Formula	Space group	System	Functional	Remark	Result
amorphous oxide with a metal composition of In:Ga:Zn = 3:1:1	-	Ga atom (bonded to 5 O; to 4 O without the defect; 3.76 Å from the defect) at interstitial H (charge -1; as a hydroxyl; nearest metals In at 2.3 Å, Zn at 2.3 Å, Zn at 2.6 Å, In at 2.7 Å and In at 2.8 Å)	r2SCAN meta-GGA	such values missed their lab check; a learned potential made the glass; it may ionize in a larger cell; metals trap two of the electrons, and in HSE06 such forms are almost never as stable as charge +1	quadrupole interaction constant C_Q of the ⁷¹Ga nucleus -22.9 MHz; asymmetry parameter η of the electric field gradient tensor 0.13
α-cristobalite SiO<sub>2</sub>(101) with a surface NH<sub>2</sub> density of 4.9 nm⁻²	-	reaction N-H* + WF6 → N-WF5* + HF (first ligand exchange), 1.63 nm² supercell	HSE06-D3(BJ)//r2SCAN+rVV10 with a ωB97M-V cluster correction	not checked against measurements; the surface is metastable, as it has a lower form	E(pre-reaction complex) − E(surface) − E(gas-phase reactant) -0.92 eV; net energy change from isolated reactants to isolated products 0.16 eV; reaction energy from isolated reactants to adsorbed products (before desorption) -0.49 eV; ΔE for desorption of the volatile product 0.65 eV
cubic Rh (rhodium)	Fm-3m, No. 225	(5 3 -1) face, vicinal to (110), no surface reconstruction	GGA-PBEsol	not checked against measurements	surface energy 3.00 J m⁻²
monoclinic HfO2	P21/c	W on Hf's site next to Y on Hf's site, charge 0, spin 1/2, about C1 symmetry, nucleus: Hf with 7 O at 2.04 to 2.33 Å, 3.42 Å from the atom with the most spin	HSE06 hybrid DFT	hardly checked against measurements for such a metal; the isotropic part lacks core polarization	¹⁷⁷Hf isotropic hyperfine parameter a<sub>iso</sub> 7.36 MHz; dipolar ¹⁷⁷Hf hyperfine coupling constant T (A∥ = a<sub>iso</sub> + 2T) 0.77 MHz
amorphous oxide with a metal composition of In:Ga:Zn = 5:1:3	-	O atom (neighbours Zn at 1.92 Å (which has 4 O), In at 2.06 Å (5 O), In at 2.18 Å (5 O), In at 2.59 Å (4 O); 3.6 Å from the defect) at an O vacancy (charge 0; the missing O was bonded to 2 In, 1 Ga and 1 Zn; nearest metals In at 1.7 Å, In at 1.9 Å, Zn at 2.6 Å, Ga at 3.2 Å and Ga at 3.3 Å)	HSE06 on r2SCAN geometries	such values missed their lab check; a learned potential made the glass	C_Q(¹⁷O) 3.22 MHz; asymmetry parameter η of the electric field gradient tensor 0.34
single HfS<sub>2</sub> sheet placed on a single polar sheet of CuGaP<sub>2</sub>Se<sub>6</sub>	-	(√3×√3)R30° on (1×1), polar layer strained to fit, with HfS<sub>2</sub> on its Cu-bearing face and its dipole pointing toward that face	r2SCAN+rVV10	not checked against measurements	valence-band maximum (VBM) referenced to the upper vacuum level, at the zone-folded Γ point of the supercell -5.653 eV; contribution of layer 1 from the bottom to the valence band maximum 100 %; contribution of layer 2 from the bottom to the valence band maximum 0.00 %; CBM at supercell M, relative to the vacuum level on the upper side -5.118 eV; projected weight of the lowest-energy conduction band state on layer 1 from the bottom 1 %; projected weight of the lowest-energy conduction band state on layer 2 from the bottom 99 %
Ia-3 In<sub>2</sub>O<sub>3</sub> containing 1.9×10²¹ Se atoms/cm³ in place of 6.25% of the In atoms	-	neutral impurity under periodic boundary conditions, site surrounded by 6 O, site-symmetry group 1, cell held at the undoped r2SCAN lattice, without spin-orbit coupling	LAK on r2SCAN geometries	not checked against measurements; another form is close in energy, and other methods may prefer it	change in energy on doping of the lowest level arising from the conduction band edge splitting -1.570 eV; fraction of conduction-band-edge spectral weight in the lowest of the split levels 19 %; dopant-induced shift of the second-lowest CBM sublevel 0.330 eV; spectral weight of the second-lowest CBM-derived level 69 %
indium gallium oxide (amorphous, 2 In per 1 Ga)	-	Ga atom (bonded to 5 O at 1.87 to 2.12 Å), quenched structure 6, no defects	LAK on r2SCAN geometries	such values missed their lab check; a learned potential made the glass	quadrupole interaction constant C_Q of the ⁷¹Ga nucleus 25.1 MHz